DFT results

Compound; Symmetry; System; Theory; Remark; Result
AgAuIn; P4/nmm; -; HSE06; -; density of states within about 0.2 eV of the Fermi level 0.275 states/eV per atom
BiLa3NP; P21/m; -; optPBE-vdW; -; density of states within about 0.4 eV of the Fermi level 0.152 states/eV per atom
C2HfTa; R-3m; -; LAK; -; density of states within about 0.4 eV of the Fermi level 0.247 states/eV per atom
GeSY (100); I4/mmm; 7.5 Å thick layer; HISS; doubtful; work function 4.81 eV